Formula	Symmetry	Functional	E_form [eV per atom]
AgYTe2	R3m	MS0	-0.79
Sr3GaPO3	P6_3/mmc	r2SCAN+D4	-2.12
Tl3InP2Bi2	C2	r2SCAN+rVV10+SOC	0.12
V4GaAlN2	P-6m2	r2SCAN+SOC	-0.87